Calculated properties

monoclinic MoWO$_{4}$Cl$_{4}$ in Pm, no. 6; HSE06+BSE; binding energy of the lowest zero-momentum exciton 1.348 eV; energy of the first bright exciton 2.476 eV
tetragonal Al$_{2}$GeTe in I$\bar{4}$2d, no. 122; DFT-PBEsol; calculated smallest direct gap 0.985 eV
LaPtI in P-3m1; r2SCAN+D3(BJ); V/N 32 Å^3/atom
orthorhombic ZnHg$_{3}$S$_{3}$Te in Pmn2$_{1}$, no. 31; DFT-HSE06; calculated band gap E$_{g}$ 0.8 eV